According to DFT (PBEsol), Nb₇Rh₆ in R3̄m has a density of states N(E) averaged over approximately EF ± 0.4 eV of 0.890 states/eV per atom, a Voigt–Reuss–Hill shear modulus of 110.0 GPa, a VRH Young's modulus of 286.6 GPa, a c11 of 418.4 GPa, a c12 of 142.0 GPa and a c13 of 158.1 GPa.

At the DFT-LDA level, a neutral B vacancy defect in Li₂BF₅ in I4₁/amd (32-atom supercell, elemental reference states) (remark: doubtful: it includes the strain energy of another functional's geometry) shows an E_form of 14.44 eV.

According to DFT-LDA, the (010) facet of LaCo₂Zn₅ in Immm (film thickness 3.6 Å) (remark: doubtful: it includes the strain energy of another functional's geometry) has a γ_surf of 1.47 J m⁻².

According to r²SCAN+SOC, a Hg-for-Au substitution in La₃Au₃Sb₄ in I4̄3d (1 out of 12) (remark: doubtful: it includes the strain energy of another functional's geometry) has a substitution energy E_sub of 1.17 eV.

At the r2SCAN meta-GGA level, Se substituting for S in a sheet of YSI (1 in 12) shows an electron affinity (EA) of 3.70 eV.

At the r2SCAN meta-GGA level, the (101̄0) facet of Ca₃RhGa₃Ge₂ in P6̄2m (film thickness 17.8 Å) shows a density of states N(E) averaged over approximately EF ± 0.2 eV of 0.577 states/eV per atom.

According to HSE03, Mg₂Pt₅As₂ in P4/mmm has a density of states N(E) averaged over approximately EF ± 0.4 eV of 0.258 states/eV per atom.

At the optB88-vdW level, a neutral Hf vacancy defect (site 2 of 4) in Hf₇C₃ in R3̄m (30-atom host supercell, Hf-rich regime) (remark: doubtful: it includes the strain energy of another functional's geometry) shows an E_form of 7.42 eV.

At the r2SCAN meta-GGA level, a Ni-for-Mn substitution in VMnFeCo in F4̄3m (1 out of 8) (remark: doubtful) shows a unit-cell edge length a of 5.817 Å, an average distance from the impurity site to the 8 nearest atoms of 2.495 Å and a relative variation of the volume per atom of -0.263 %.

At the DFT-LDA level, Sn₂GeBr₆ in P3̄1m shows a volume of 30.1 Å3/atom.

According to DFT (PBEsol), Al₄Sb₃P in P4̄3m has an aggregate compressional wave velocity VP of 5.131 km/s, a vt (polycrystal) of 2.858 km/s and a θD^el of 316.5 K.

According to r²SCAN+D3(BJ), P substituting for Se (site 2 of 6) in HfZrTaSe6 in P3m1 (1 in 24) has a substitution energy E_sub of 1.96 eV.

According to DFT-LDA, a Hg-for-Al substitution (site 1 of 2) in TiNbAl₂ in I4̄m2 (1 out of 18) has a density of states N(E) averaged over approximately EF ± 0.4 eV of 0.670 states/eV per atom.

At the DFT-LDA level, the (111) facet of Rh₃Ni in Pm3̄m (film thickness 10.7 Å) shows a density of states N(E) averaged over approximately EF ± 0.2 eV of 1.885 states/eV per atom, a spin polarisation of the electronic states near the Fermi level of 1.42 % and a largest local magnetic moment (spin contribution) of 0.751 Bohr magnetons.

According to PBEsol+U, K3CrO8 in I-42m has a largest local magnetic moment (spin contribution) of 1.372 Bohr magnetons.

According to r²SCAN+rVV10, the (100) facet of InGaWO₆ in P4̄2₁m (film thickness 4.7 Å) has an ionisation energy of 7.74 eV.